Cr-Co compound CrCo5 (space group Cm, No. 8), (010) surface plane, 4.9 Å film | MACE-MPA-0 (machine-learned potential) | surface energy: 2.6 J/m2